First-principles data

monoclinic Cu₈TiGe₇O₈N₈ in No. 8 | r2SCANh | calculated Eg (with SOC) 2.16 eV | ρ_calc 5.05 g/cm³ | energy above the convex hull of competing phases 109 meV/atom
orthorhombic Fe-Co compound Fe₅Co(151) surface in No. 65 | r2SCAN meta-GGA | workfunction 4.44 eV
CsAgTe2 in C2/m | HSE06 hybrid DFT | calculated minimum direct energy gap 1.03 eV | calculated Eg (with SOC) 0.72 eV
K2Ca2(CO3)3 in R3 | r2SCAN+rVV10 | depth of the hole polaron level 2.43 eV | self-trapping energy of the hole polaron 1.095 eV